First-principles data

formula, method, remark, reaction energy (electronic) [eV], reaction free energy at 200 °C with each gas at 1 bar [eV], reaction free energy at 300 °C with each gas at 1 bar [eV], reaction free energy at 400 °C with each gas at 1 bar [eV]
balanced reaction MoO2Br2(g) + 3 HCOOH(g) ⟶ Mo(s) + 2 H2O(g) + 2 HBr(g) + 3 CO2(g), optB88-vdW//rev-vdW-DF2, "this method missed its lab check, putting depositions too far uphill", 0.87, -1.08, -1.44, -1.80
the reaction IrF6(g) + 4 Al(CH3)3(g) → IrAl(s) + 3 Al(CH3)F2(g) + 9 CH3(g), rev-vdW-DF2, "this method missed its lab check, putting depositions too far uphill", 0.09, -5.32, -6.29, -7.24